Simulation summary

harmonic transition-state theory on r²SCAN+rVV10//rev-vdW-DF2 run on dissociation of SiHBr* into SiH* and Br* on the Si-terminated TiSi(210) surface (lattice parameters b < c < a) (remark: the same calculation in rev-vdW-DF2 missed its lab check on barriers) finished: decadic logarithm of the forward rate coefficient in s⁻¹ at 200 °C = 10.5, decadic logarithm of the forward rate coefficient in s⁻¹ at 300 °C = 11.0, decadic logarithm of the forward rate coefficient in s⁻¹ at 400 °C = 11.2, log10(k_rev/s⁻¹) at 300 °C, per site at unit coverages = 11.0